First-principles data

DFT-r2SCAN gives CaAl2Se4 (Cccm, no. 66) a formation energy of -1.40 eV per atom.